| Compound | Case | Method | Remark | net charge on the attacked La by Bader partitioning [e] | Bader charge of the leaving oxygen [e] | Bader charge on the O atom of the molecule [e] | Bader charge on the transferred H atom [e] |
|---|---|---|---|---|---|---|---|
| amorphous LaAlO3 | reaction La-O + H2O → La-OH + H-O of one molecule with one La-O bond, at one 2.48 Å bond picked as typical, with the attacked La bonded to 8 O, and the leaving O to 4 La at angles of 94°, 98° and 147° to the bond, at the transition state | r2SCAN+rVV10 | a learned potential made the glass; other bonds change too; the attacked bond doesn't fully break | 2.16 | -1.36 | -1.32 | 0.62 |